First-principles data

With rev-vdW-DF2, we obtain for hafnium substituting for titanium (HfTi) (site 2 of 3) in monoclinic Mg1 Ni6 Ti5 (C2/m, no. 12) (1 of 10 replaced) (remark: doubtful: it includes the strain energy of another functional's geometry) a substitution energy of -0.04 eV.

Calculations on indium substituting for silicon (InSi) in tetragonal ordered BeSn0.5Si0.5P2 (I-4, no. 82) (1 of 5 replaced) with PET-OMAD-S (machine-learned potential) yield a substitution energy of 0.91 eV.

Calculations on gold substituting for copper (AuCu) (4-fold site) in orthorhombic As4 Cu3 La2 Pd1 (C222, no. 21) (1 of 9 replaced) with r2SCAN+SOC (remark: doubtful: it includes the strain energy of another functional's geometry) yield a substitution energy of 0.14 eV.

With HSE06 hybrid DFT, we obtain for germanium substituting for carbon (GeC) (next to 4 W) in trigonal C4 Si1 Ti1 W2 (P3m1, no. 156) (1 of 16 replaced) a substitution energy of 1.76 eV.